Computed values

NbNi2(10-10) (space group No. 194), 12.3 Å thick film / optB88-vdW / density of states within about 0.2 eV of the Fermi energy 1.332 states/eV per atom
WMo4Al (space group No. 2) / DFT-HSE06 / density of states within about 0.4 eV of the Fermi energy 0.413 states/eV per atom